First-principles data

Pb<sub>2</sub>Sb<sub>2</sub>O<sub>4</sub>BrCl (Amm2) was studied in GGA-PBEsol, where its polycrystalline transverse sound velocity equals 1.888 km/s and its Debye temperature from elastic constants equals 235.3 K.
AgSrAsO<sub>4</sub> (Cmcm) was studied in GGA-PBEsol, where its polycrystalline transverse sound velocity equals 2.153 km/s and its Debye temperature from elastic constants equals 293.2 K.
Nb5Mo3C4 (Cm) was studied in PET-MAD-S 1.6 (machine-learned potential), where its polycrystalline transverse sound velocity equals 3.402 km/s and its Debye temperature from elastic constants equals 476.2 K.
Within r2SCAN meta-GGA, In<sub>2</sub>ZnAg<sub>2</sub>Se<sub>4</sub>S (Cm) is found to have a polycrystalline transverse sound velocity of 1.744 km/s and a Debye temperature from elastic constants of 196.9 K.
Bi<sub>2</sub>Sb<sub>4</sub>O<sub>8</sub>S (P-1) was studied in r2SCAN meta-GGA, where its polycrystalline transverse sound velocity equals 1.590 km/s and its Debye temperature from elastic constants equals 194.9 K.
Within GGA-PBEsol, potassium azide (KN<sub>3</sub>) (R-3m) is found to have a polycrystalline transverse sound velocity of 1.618 km/s and a Debye temperature from elastic constants of 200.6 K.
Cd3SbBr2Cl (Pm) was studied in MACE-MPA-0 (machine-learned potential), where its polycrystalline transverse sound velocity equals 1.011 km/s and its Debye temperature from elastic constants equals 99.51 K.
Within GGA-PBEsol, CsZnInBr2Cl4 (C2) is found to have a polycrystalline transverse sound velocity of 1.305 km/s and a Debye temperature from elastic constants of 136.7 K.
MnSiAl (P4<sub>2</sub>/mmc) was studied in GGA-PBEsol, where its polycrystalline transverse sound velocity equals 4.451 km/s and its Debye temperature from elastic constants equals 608.5 K.
CdBe<sub>2</sub>S<sub>2</sub>Se (Cmc2<sub>1</sub>) was studied in GGA-PBEsol, where its polycrystalline transverse sound velocity equals 3.002 km/s and its Debye temperature from elastic constants equals 381.7 K.
Ga<sub>2</sub>MgS<sub>2</sub>Te<sub>2</sub> (C2) was studied in GGA-PBEsol, where its polycrystalline transverse sound velocity equals 2.064 km/s and its Debye temperature from elastic constants equals 229.7 K.
Within r2SCAN meta-GGA, ZrTiS4 (Imma) is found to have a polycrystalline transverse sound velocity of 3.076 km/s and a Debye temperature from elastic constants of 363.3 K.
Within MACE-MPA-0 (machine-learned potential), GaPOSeS<sub>2</sub> (P1) is found to have a polycrystalline transverse sound velocity of 2.143 km/s and a Debye temperature from elastic constants of 247.7 K.
Hg6SeSTe4 (C2) was studied in PET-MAD-S 1.6 (machine-learned potential), where its polycrystalline transverse sound velocity equals 1.046 km/s and its Debye temperature from elastic constants equals 109.4 K.
strontium plumbate (SrPbO<sub>3</sub>) (C2/m) was studied in GGA-PBEsol, where its polycrystalline transverse sound velocity equals 1.729 km/s and its Debye temperature from elastic constants equals 229.5 K.
Within GGA-PBEsol, YLaLi<sub>2</sub>Se<sub>4</sub> (P2/m) is found to have a polycrystalline transverse sound velocity of 2.206 km/s and a Debye temperature from elastic constants of 254.7 K.